Q: What does DFT (r2SCAN) give for Re6OsIr (space group Pmm2)?
A: The crystallographic density Dx is 21.48 g/cm3, the decomposition energy ΔEd (compound minus competing phases) is 16 meV atom⁻¹, the E_coh per atom is 7.70 eV per atom and the total DOS at the Fermi energy is 0.70 per eV per atom.